| crystal | case | method | remark | result |
|---|---|---|---|---|
| a-In–Ga–Zn–O with cation ratio In:Ga:Zn = 1:1:2 | metal with a share of the trapped electrons at an O vacancy (charge 0) | DFT-r2SCAN | such values missed their lab check; a learned potential made the glass; some sites include a lasting rearrangement of the glass | site-averaged magnitude of the ⁷¹Ga NMR quadrupolar coupling C_Q (14 such Ga sites) 16.7 MHz; ⁷¹Ga QCC magnitude (C_Q), min. of 14 sites where the metal is Ga 7.0 MHz; magnitude of the strongest ⁷¹Ga NMR quadrupolar coupling C_Q among 14 such Ga sites 28.4 MHz; 1σ variability of the ⁷¹Ga QCC magnitude (C_Q) among 14 Ga sites 6.3 MHz |
| amorphous In-Ga-Zn oxide (In:Ga:Zn = 4:2:3) | metal with a share of the trapped electrons at an O vacancy (charge 0) | LAK on r²SCAN geometries | such values missed their lab check; a learned potential made the glass; some sites may ionize in a larger cell | site-averaged magnitude of the ⁷¹Ga NMR quadrupolar coupling C_Q (9 such Ga sites) 16.6 MHz; ⁷¹Ga QCC magnitude (C_Q), min. of 9 sites where the metal is Ga 9.4 MHz; magnitude of the strongest ⁷¹Ga NMR quadrupolar coupling C_Q among 9 such Ga sites 26.9 MHz; 1σ variability of the ⁷¹Ga QCC magnitude (C_Q) among 9 Ga sites 5.7 MHz |
| InGaZnO4 (amorphous, low density, 4.75 g/cm³) | nearest metal to an H on metal at an O vacancy holding one H (charge +1) | HSE06 on r²SCAN geometries | such values missed their lab check; a learned potential made the glass; some sites include a lasting rearrangement of the glass | site-averaged magnitude of the ⁷¹Ga NMR quadrupolar coupling C_Q (12 such Ga sites) 17.3 MHz; ⁷¹Ga QCC magnitude (C_Q), min. of 12 sites where the metal is Ga 8.3 MHz; magnitude of the strongest ⁷¹Ga NMR quadrupolar coupling C_Q among 12 such Ga sites 23.0 MHz; 1σ variability of the ⁷¹Ga QCC magnitude (C_Q) among 12 Ga sites 4.4 MHz |
| amorphous oxide of In and Ga in the atomic ratio 1:1 | metal atom (of those within 4 Å) whose 1s level changes most at an O vacancy (charge +2) | HSE06 on r²SCAN geometries | such values missed their lab check; a learned potential made the glass; some sites include a lasting rearrangement of the glass | site-averaged magnitude of the ⁷¹Ga NMR quadrupolar coupling C_Q (6 such Ga sites) 18.8 MHz; ⁷¹Ga QCC magnitude (C_Q), min. of 6 sites where the metal is Ga 8.0 MHz; magnitude of the strongest ⁷¹Ga NMR quadrupolar coupling C_Q among 6 such Ga sites 26.2 MHz; 1σ variability of the ⁷¹Ga QCC magnitude (C_Q) among 6 Ga sites 8.2 MHz |
| amorphous Ga-Zn oxide (Ga:Zn = 5:1) | nearest metal to an H on metal at an O vacancy holding one H (charge +1) | DFT-r2SCAN | such values missed their lab check; a learned potential made the glass; some sites include a lasting rearrangement of the glass | site-averaged magnitude of the ⁷¹Ga NMR quadrupolar coupling C_Q (6 such Ga sites) 20.6 MHz; ⁷¹Ga QCC magnitude (C_Q), min. of 6 sites where the metal is Ga 12.8 MHz; magnitude of the strongest ⁷¹Ga NMR quadrupolar coupling C_Q among 6 such Ga sites 27.6 MHz; 1σ variability of the ⁷¹Ga QCC magnitude (C_Q) among 6 Ga sites 5.6 MHz |
| amorphous oxide of In and Ga in the atomic ratio 1:2 | metal atom (of those within 4 Å) whose 1s level changes most at an O vacancy (charge +2) | LAK on r²SCAN geometries | such values missed their lab check; a learned potential made the glass; some sites include a lasting rearrangement of the glass | site-averaged magnitude of the ⁷¹Ga NMR quadrupolar coupling C_Q (6 such Ga sites) 27.9 MHz; ⁷¹Ga QCC magnitude (C_Q), min. of 6 sites where the metal is Ga 11.0 MHz; magnitude of the strongest ⁷¹Ga NMR quadrupolar coupling C_Q among 6 such Ga sites 61.0 MHz; 1σ variability of the ⁷¹Ga QCC magnitude (C_Q) among 6 Ga sites 17.6 MHz |
| amorphous oxide of In and Ga in the atomic ratio 1:5 | nearest metal to an H on metal at an O vacancy holding one H (charge -1; with two electrons trapped on metals) | LAK on r²SCAN geometries | such values missed their lab check; a learned potential made the glass; some sites include a lasting rearrangement of the glass; most sites are probably less stable than at charge +1 | site-averaged magnitude of the ⁷¹Ga NMR quadrupolar coupling C_Q (6 such Ga sites) 19.3 MHz; ⁷¹Ga QCC magnitude (C_Q), min. of 6 sites where the metal is Ga 8.6 MHz; magnitude of the strongest ⁷¹Ga NMR quadrupolar coupling C_Q among 6 such Ga sites 30.6 MHz; 1σ variability of the ⁷¹Ga QCC magnitude (C_Q) among 6 Ga sites 7.3 MHz |
| a-In–Ga–Zn–O with cation ratio In:Ga:Zn = 1:2:1 | nearest metal to an H on metal at an O vacancy holding one H (charge -1; with two electrons trapped on metals) | LAK on r²SCAN geometries | such values missed their lab check; a learned potential made the glass; some sites may ionize in a larger cell; some sites aren't minima in HSE06; some sites include a lasting rearrangement of the glass; most sites are probably less stable than at charge +1 | site-averaged magnitude of the ⁷¹Ga NMR quadrupolar coupling C_Q (8 such Ga sites) 22.5 MHz; ⁷¹Ga QCC magnitude (C_Q), min. of 8 sites where the metal is Ga 9.7 MHz; magnitude of the strongest ⁷¹Ga NMR quadrupolar coupling C_Q among 8 such Ga sites 34.2 MHz; 1σ variability of the ⁷¹Ga QCC magnitude (C_Q) among 8 Ga sites 7.7 MHz |